Q: What does r2SCAN meta-GGA give for an In atom (bonded to 5 O; 3.90 Å from the defect) at an O vacancy (charge +2; the missing O was bonded to 1 In and 2 Ga; nearest metals Ga at 1.9 Å, Ga at 2.0 Å, In at 2.4 Å, Ga at 3.3 Å and Ga at 3.5 Å) in amorphous InGaZnO4 of low density (4.75 g/cm³) (remark: not checked against measurements; a learned potential made the glass; without the cell's charged background, about 0.2 eV higher per unit of positive charge; with the core hole its sign may differ)?
A: The initial-state In 1s binding-energy shift (relative to its element's mean in the defect-free film) is -0.18 eV and the initial-state In 1s binding-energy shift (relative to the same atom without the defect) is 0.19 eV.